First-principles data

r2SCAN with HSE06 band edges gives Fe<sub>Al</sub> in alpha-Al<sub>2</sub>O<sub>3</sub> (R-3c) (best-case growth conditions for incorporation, μ_Fe = -0.74 eV and μ_Al = -4.77 eV with the elemental standard states as zero) (remark: not checked against measurements) an energy of formation for net charge +2 with the electron chemical potential at the VBM of -2.48 eV, an energy of formation for net charge +1 with the electron chemical potential at the VBM of -1.30 eV, an energy of formation for net charge 0 with the electron chemical potential at the VBM of 0.58 eV, an energy of formation for net charge -1 with the electron chemical potential at the VBM of 5.16 eV, an energy of formation for net charge -2 with the electron chemical potential at the VBM of 12.62 eV and a formation energy (E<sub>F</sub> = E<sub>g</sub>/2) of 0.58 eV.
PBEsol on r2SCAN geometries gives an interstitial Ba atom in amorphous hydrogenated silicon carbonitride, a-SiCN:H, containing 39 at.% H (charge state +2, E<sub>F</sub> at midgap, averaged over the lowest-energy site of each cell) (remark: not checked against measurements; the glass is a bond-switching model; the glass settled further in some cells) a solution energy with bulk barium as the reference state of -0.30 eV and a formation energy with μ_Ba set to the energy of an isolated Ba atom of -2.42 eV.
r2SCAN on r2SCAN+rVV10 geometries gives a surface Si atom (bonded to Si and 3 Ge; 1.3 Å below the surface's top heavy atom) of H:Si<sub>0.5</sub>Ge<sub>0.5</sub>(100)-(2×1) with both atoms of every dimer singly H-terminated (remark: one random arrangement of the alloy) a Bader atomic charge q(Si) in the electronic ground state of 0.28 e and a Bader charge of Si with the core hole (hole charge included) of -0.82 e.
r2SCAN+rVV10 gives wurtzite AlN alloyed with Mg and Ta at 25% and 12.5% of the cation sites, respectively (zero stress, one Al<sub>30</sub>Mg<sub>12</sub>Ta<sub>6</sub>N<sub>48</sub> special quasirandom structure (SQS)) an open-circuit longitudinal sound velocity along the c axis of 7.94 km s⁻¹.
PBEsol gives anatase TiO<sub>2</sub> co-doped with 1 Mg on Ti and 2 F on O sites per 8 formula units (lowest-energy configuration found, relaxed to zero stress, space group Cm) (remark: not checked against measurements) a lowest optical phonon frequency ω(Γ) for the 24-atom cell with no LO-TO correction of 60 1/cm and an ω<sub>max</sub>(Γ) (optical modes, 24-atom cell, no LO-TO splitting) of 864 1/cm.
scalar-relativistic r2SCAN gives the Zn + Xe system (two neutral atoms in free space) (lowest state identified, negative values mean the xenon end is negative) an electric dipole moment at an internuclear distance of 1.3 Å of 4.84 D, an electric dipole moment at an internuclear distance of 1.4 Å of 5.06 D, an electric dipole moment at an internuclear distance of 1.5 Å of 5.19 D, an electric dipole moment at an internuclear distance of 1.6 Å of 5.24 D, an electric dipole moment at an internuclear distance of 1.8 Å of 5.09 D and an electric dipole moment at an internuclear distance of 2 Å of 4.64 D.
HSE06 + transition-state theory with a kT/h prefactor predicts that near-interfacial V_O in an amorphous SiO<sub>2</sub>/InGaZnO<sub>4</sub> bilayer, both layers amorphous (0.3 Å into the amorphous SiO2 from interface 1, total charge 0, reaction: the O vacancy + H2 → 2 H on its cations) (remark: one path at one site in one model; may include a change elsewhere in the stack; not checked against measurements) has a log10 of the ZPE-corrected forward rate constant in s⁻¹ at 125 °C of -1.9, a log10 of the ZPE-corrected forward rate constant in s⁻¹ at 400 °C of 4.4, a log10 of the ZPE-corrected reverse rate constant in s⁻¹ at 125 °C of -15.0 and a log10 of the ZPE-corrected reverse rate constant in s⁻¹ at 400 °C of -3.4.
BEEF-vdW on rescaled rev-vdW-DF2 geometries gives subsurface interstitial H under the Cu(111) surface (the most weakly bound atom of an adsorbed layer of 15.8 H atoms/nm² (8 per cell), with the others left on the surface, most stable site up to 2.15 Å deep) (remark: the same calculation in rev-vdW-DF2 missed its lab check on pure metals; metastable, as a structure with another adatom moved lies lower) an E − E(H on surface) of 0.33 eV.